trigonal Al₂InGaO₆ (space group #164) was studied in PBEsol, where its frequency of the lowest Γ-point optical mode (negative values denote imaginary frequencies) equals 96.66 cm⁻¹, its ε∞ (isotropic average) equals 3.938, its average lattice thermal conductivity at room temperature equals 11.83 W m⁻¹ K⁻¹, its in-plane (⊥ c) lattice thermal conductivity at room temperature equals 12.46 W m⁻¹ K⁻¹, its c-axis lattice thermal conductivity at room temperature equals 10.57 W m⁻¹ K⁻¹ and its Tr(κL)/3 at room temperature with zero isotopic mass variance equals 11.87 W m⁻¹ K⁻¹.

Within rVV10, rhombohedral Ni₃ZnY₂ (space group #166) is found to have a formation energy per atom of -0.4 eV atom⁻¹.